Simulation summary

Within r2SCAN meta-GGA, HfBe (Pm-3m) is found to have a bulk modulus of 126 GPa.
Within DFT (PBE), Na5I4Cl (Cmc21, no. 36) is found to have a bulk modulus of 15 GPa.
NaAg2SrTe4 (P4mm, no. 99) (ISPIN = 1) was studied in r2SCAN+rVV10, where its bulk modulus equals 37 GPa.
Ti2FeGa8 (P4/mmm, no. 123) was studied in r2SCAN meta-GGA, where its bulk modulus equals 108 GPa.
Mg3Hf2Nb2S8 (Cm) was studied in r2SCAN meta-GGA, where its bulk modulus equals 104 GPa.
La3Pt4Zn4 (Immm) was studied in DFT (PBE), where its bulk modulus equals 93 GPa.
CeYNi4 (F-43m, no. 216) (ISPIN = 1) was studied in r2SCAN meta-GGA, where its bulk modulus equals 130 GPa.
Within r2SCAN meta-GGA, CeFeCoP2 (I-4m2) is found to have a bulk modulus of 118 GPa.
CaPdIn (P-62m, no. 189) was studied in r2SCAN meta-GGA, where its bulk modulus equals 69 GPa.
LuZnSi (P63/mmc, no. 194) was studied in r2SCAN meta-GGA, where its bulk modulus equals 94 GPa.
Y3BeB5 (P-62m, no. 189) was studied in DFT (PBE), where its bulk modulus equals 143 GPa.
EuCN2 (Pnma, no. 62) was studied in r2SCAN meta-GGA, where its bulk modulus equals 57 GPa.
Within r2SCAN+rVV10, RbCoGe2O6 (P63/mcm, no. 193) (ISPIN = 1) is found to have a bulk modulus of 82 GPa.
CaZn2As2 (P-3m1) was studied in r2SCAN meta-GGA, where its bulk modulus equals 65 GPa.
MgAl2TiO6 (R3, no. 146) was studied in r2SCAN meta-GGA, where its bulk modulus equals 221 GPa.
IrSi3As3 (Cm) was studied in r2SCAN+rVV10, where its bulk modulus equals 125 GPa.
Within r2SCAN meta-GGA, Ti2ZnB2 (P4/mbm) is found to have a bulk modulus of 191 GPa.
Within r2SCAN meta-GGA, Tl2Ca2O5 (Cmcm) is found to have a bulk modulus of 120 GPa.
Ni5Ga4 (R-3, no. 148) (ISPIN = 1) was studied in r2SCAN meta-GGA, where its bulk modulus equals 178 GPa.
CeNi2Al3 (P6/mmm, no. 191) was studied in r2SCAN meta-GGA, where its bulk modulus equals 115 GPa.
Ba2HfMoO6 (P4/mmm, no. 123) was studied in r2SCAN+U, where its bulk modulus equals 173 GPa.
Within r2SCAN meta-GGA, TiRePdAl (F-43m, no. 216) is found to have a bulk modulus of 208 GPa.
Within r2SCAN meta-GGA, NiPtZn2 (P4/mmm, no. 123) is found to have a bulk modulus of 182 GPa.
LiCaPb (P-6m2, no. 187) was studied in r2SCAN meta-GGA, where its bulk modulus equals 33 GPa.
KB3O5 (P21/c, no. 14) was studied in r2SCAN+rVV10, where its bulk modulus equals 43 GPa.
BaZrSe3 (Pm-3m, no. 221) was studied in r2SCAN+rVV10, where its bulk modulus equals 67 GPa.
Within r2SCAN meta-GGA, CrBe3 (Pm-3m, no. 221) is found to have a bulk modulus of 167 GPa.
Within r2SCAN meta-GGA, YZr3C3N (P4/mmm, no. 123) is found to have a bulk modulus of 210 GPa.
PbHfO4 (P21212, no. 18) was studied in r2SCAN meta-GGA, where its bulk modulus equals 139 GPa.
Within r2SCAN+rVV10, CuHgI3 (C2221, no. 20) is found to have a bulk modulus of 21 GPa.
Li2B2S5 (Cmcm) was studied in r2SCAN meta-GGA, where its bulk modulus equals 21 GPa.
Within r2SCAN+rVV10, TlAl2AsO6 (Cmcm, no. 63) is found to have a bulk modulus of 84 GPa.